Q: What does SevenNet-l3i5 (machine-learned potential) give for bismuth nickel oxide (Pm-3m)?
A: The elastic Debye temperature is 409.5 K.

Task: estimate the r2SCAN result for LaAu2Si2 (P4/nmm).
Answer: lowest optical phonon at the zone centre (negative if imaginary) 48.81 cm⁻¹